First-principles data

GaSc2B3Sb6 in P3m1
functional: PET-MAD-S 1.6 (machine-learned potential)
formation energy from the elements: 0.13 eV atom⁻¹

ordered InSe0.5S0.5 in P-6m2
functional: SevenNet-0+D3(BJ) (machine-learned potential)
formation energy from the elements: -0.55 eV atom⁻¹